Calculated properties

compound & case & method & remark & solution energy (taking up hexagonal Nd2O3 and giving off monoclinic HfO2) [eV per Nd] \\
\hline
unsupported 6-cation-layer Hf$_{0.5}$Zr$_{0.5}$O$_2$ (001) slab cleaved from the monoclinic P21/c phase & Hf and Zr in alternate planes, 2×1 cell, bare, doped with 2 Nd for Hf and 1 O vacancy per 53 Å² cell, dopants in the middle layers & r²SCAN on r²SCAN+rVV10 geometries & not checked against measurements & 0.414 \\